Calculated properties

gaseous SbH2(NHMe) (name: dihydrido(methylamido)antimony) was studied in G0W0@ωB97X-D3(BJ)//ωB97X-D3(BJ) (remark: not checked against measurements), where its binding energy of occupied level 8 (counted from the highest, with levels of like energy grouped) equals 18.4 eV, its binding energy of occupied level 9 (counted from the highest, with levels of like energy grouped) equals 21.7 eV and its binding energy of occupied level 10 (counted from the highest, with levels of like energy grouped) equals 27.0 eV.

the elementary step CH₃C(CH₂)CH₂* → CH₂CCH₂* + CH₃* over Al/Cu-terminated η2-CuAl(001) with lattice axes ordered b < c < a was studied in optB88-vdW//rev-vdW-DF2 (remark: the same calculation in rev-vdW-DF2 missed its lab check), where its activation barrier from the adsorbed reactant equals 1.71 eV.

Within r2SCAN+rVV10//rev-vdW-DF2, AlHBr2 adsorbed on Al-terminated D023-ZrAl3(110) (remark: the same calculation in rev-vdW-DF2 missed its lab check on binding energies) is found to have a harmonic free energy of adsorption at 10 Pa (200 °C) of -1.20 eV, a harmonic free energy of adsorption at 10 Pa (300 °C) of -0.93 eV and a harmonic free energy of adsorption at 10 Pa (400 °C) of -0.67 eV.

Within r2SCAN+SOC + Boltzmann transport with a constant mean free path, Cd₂La₃As₆ (C2/m) (r2SCAN-relaxed structure, b < c < a) (remark: not checked against measurements) is found to have a transverse orbital magnetoresistance Δρ/ρ (averaged over three axes, with field times mean free path at 100 T nm) of 4.6 %, a transverse orbital magnetoresistance Δρ/ρ (averaged over three axes, with field times mean free path at 1000 T nm) of 130 %, a longitudinal orbital magnetoresistance Δρ/ρ (averaged over three axes, with field times mean free path at 100 T nm) of 4.2 % and a longitudinal orbital magnetoresistance Δρ/ρ (averaged over three axes, with field times mean free path at 1000 T nm) of 84 %.

Within HSE06-D3(BJ) on r2SCAN+rVV10 geometries, a heterobilayer of PtSSe over HfS₂, stacked AbC BaC, with atomic planes S, Pt, Se from the bottom up in the upper layer (atomic planes listed from the bottom, A/B/C for anions, layers strained to share one in-plane unit cell) (remark: not checked against measurements) is found to have an electrostatic potential step (vacuum above minus below) of 613.1 mV.

The ligand transfer F* + WCl6 → Cl* + WFCl5, which hands Cl to a top Li atom (originally bonded to 5 F) on LiF (100) (1.18 nm² slab cell) was studied in RPBE//r2SCAN+rVV10 (remark: r2SCAN+rVV10 missed its lab check on barriers; a higher saddle may lie on the way; a lower path may exist), where its activation barrier (from the adsorbed state) equals 1.50 eV, its transition-state energy (relative to the separated reactants) equals 1.78 eV, its reverse barrier (from the adsorbed products) equals 1.32 eV and its overall barrier (largest rise from any state to a later one, desorption included) equals 1.78 eV.

Within HSE06-D3(BJ)//r2SCAN+rVV10, the reaction Sc* + N2H4(g) → Sc(N2H4)* at a top Sc atom (originally bonded to 5 F) on 5-fold site on the ScF₃(100) surface (1.62 nm² slab cell) (remark: not checked against measurements; includes a rearrangement of the surface) is found to have a reaction energy of the ligand's uptake of -1.94 eV.

Within RPBE on rescaled r2SCAN geometries, a free-standing (010) nanofilm (thickness 0.64 nm) of AlCu₃ (Pmmn) (5-layer slab with symmetric mixed Al/Cu termination, a shorter than b, T = 300 K, transport along [001]) (remark: not checked against measurements) is found to have a ballistic conductance per width of 7.74 G₀/nm, a ballistic conductance per cross-sectional area of 0.913 ×10¹⁵ S/m², a ratio to the bulk's ballistic conductance per area of 0.975 and a ratio to the bulk's conductivity (at the same constant relaxation time) of 0.854.